At the TPSS level, Ru$_3$W$_5$ [Pm] (lattice parameters set to W$_5$Mo$_3$ values) shows a density of states within about 0.2 eV of the Fermi level of 0.903 states/eV per atom.